Computed values

formula & symmetry & functional & volume [Å³/atom] \\
\hline
GaSb$_3$SeTe$_5$ & Pm & rVV10 & 32 \\